Within GGA-PBEsol, the (11-20) facet of FeCo5 in P-6m2, #187 (7.4 Å film) (remark: doubtful) is found to have a spin polarisation in the vicinity of the Fermi level of -65.65 %.

An isolated sheet of MoVS3Te in Pm, #6 (2 layers) was studied in PBE+D3(BJ), where its spin polarisation in the vicinity of the Fermi level equals -6.55 % and its largest local magnetic moment (spin contribution) equals 0.412 Bohr magnetons.